Simulation summary

A sheet of BiSbTe3 (+0.5% biaxial strain in its plane) was studied in DFT (PBEsol), where its mean distance to the nearest neighbour equals 3.017 Å, its height between the outermost atoms equals 7.405 Å, its shortest distance from Bi to its first shell of neighbours equals 3.061 Å and its longest distance from Bi to its first shell of neighbours equals 3.204 Å.
AsNbO4 (Cmcm) (on the lattice of AsVO4) was studied in DFT (PBE), where its mean distance to the nearest neighbour equals 1.942 Å and its mean distance from the Nb site to its 6 nearest neighbours equals 2.010 Å.
A two-dimensional (2D) nanosheet of Hf2ZrS2Se4 (+1% biaxial strain in its plane) was studied in DFT (PBE), where its mean distance to the nearest neighbour equals 2.619 Å, its height between the outermost atoms equals 3.203 Å, its shortest distance from Hf to its first shell of neighbours equals 2.546 Å and its longest distance from Hf to its first shell of neighbours equals 2.715 Å.
WMoN2 (Pmm2) (+1.5% shear strain between [001] and [100]) was studied in DFT (PBEsol), where its mean distance to the nearest neighbour equals 2.158 Å, its shortest distance from W to its first shell of neighbours equals 2.146 Å and its longest distance from W to its first shell of neighbours equals 2.185 Å.
Mn2SSe (No. 99) (+1.5% biaxial strain in the (001) plane, other dimensions held) was studied in rVV10, where its mean distance to the nearest neighbour equals 2.404 Å, its shortest distance from Se to its first shell of neighbours equals 2.502 Å and its longest distance from Se to its first shell of neighbours equals 2.502 Å.
Within DFT (PBE), Ta4VC5 (No. 139) (+3% uniaxial strain along [100], other dimensions held) is found to have a mean distance to the nearest neighbour of 2.181 Å, a shortest distance from V to its first shell of neighbours of 2.144 Å and a longest distance from V to its first shell of neighbours of 2.252 Å.
Zr3Al (No. 223) (on the lattice of Nb3Al) was studied in DFT (PBEsol), where its mean distance to the nearest neighbour equals 2.648 Å and its mean distance from the Zr site to its 14 nearest neighbours equals 2.989 Å.
Within DFT (PBEsol), a two-dimensional (2D) nanosheet of HfSO4 is found to have a mean distance to the nearest neighbour of 1.569 Å, a height between the outermost atoms of 7.211 Å, a lattice constant a of 5.213 Å, a lattice constant b of 5.751 Å and a mean distance from the Hf site to its 3 nearest neighbours of 2.047 Å.
Within r2SCAN+D3(BJ), Mo2SSe2Te (No. 8) (+2.4% uniaxial strain along [001], other dimensions held) is found to have a mean distance to the nearest neighbour of 2.526 Å, a shortest distance from Te to its first shell of neighbours of 2.695 Å and a longest distance from Te to its first shell of neighbours of 2.712 Å.
Within DFT (PBEsol), SbInNi2O6 (R3) (+3% biaxial strain in the (0001) plane, other dimensions held) is found to have a mean distance to the nearest neighbour of 2.067 Å, a shortest distance from In to its first shell of neighbours of 2.154 Å and a longest distance from In to its first shell of neighbours of 2.305 Å.
Within DFT (PBE), YMn2Ge2C (P4/mmm) (+0.75% shear strain between [100] and [001]) is found to have a mean distance to the nearest neighbour of 2.253 Å, a shortest distance from Mn to its first shell of neighbours of 1.958 Å and a longest distance from Mn to its first shell of neighbours of 1.958 Å.
Within r2SCAN+D3(BJ), WMo3STe7 (No. 6) (+4.5% shear strain between [010] and [001]) is found to have a mean distance to the nearest neighbour of 2.675 Å, a shortest distance from W to its first shell of neighbours of 2.575 Å and a longest distance from W to its first shell of neighbours of 2.956 Å.
YPd2Si2 (I4/mmm) (on the lattice of YNi2Si2) was studied in DFT (PBEsol), where its mean distance to the nearest neighbour equals 2.401 Å and its mean distance from the Pd site to its 4 nearest neighbours equals 2.341 Å.
Within DFT (PBE), Hf2NbTi2C5 (No. 160) (+1.5% biaxial strain in the (0001) plane, other dimensions held) is found to have a mean distance to the nearest neighbour of 2.253 Å, a shortest distance from C to its first shell of neighbours of 2.229 Å and a longest distance from C to its first shell of neighbours of 2.328 Å.
Within DFT-LDA, a two-dimensional (2D) nanosheet of Sn3WS4Se4 (on the lattice of Mo3WS4Se4) is found to have a mean distance to the nearest neighbour of 2.496 Å, a height between the outermost atoms of 3.941 Å and a mean distance from the Sn site to its 6 nearest neighbours of 2.645 Å.
Within DFT (PBEsol), Al8P3As5 (No. 160) (+2% biaxial strain in the (0001) plane, other dimensions held) is found to have a mean distance to the nearest neighbour of 2.438 Å, a shortest distance from As to its first shell of neighbours of 2.475 Å and a longest distance from As to its first shell of neighbours of 2.477 Å.